Calculations on GaP doped with magnesium to 2×10¹⁶ cm⁻³ and strained by +0.43% with effective-mass theory with HSE06 parameters yield a ⟨r²⟩^(1/2) of 2.49 nm.
With r²SCAN, we obtain for Fe2AsS3 (P21) a total magnetic moment per atom of 0.00 Bohr magnetons per atom.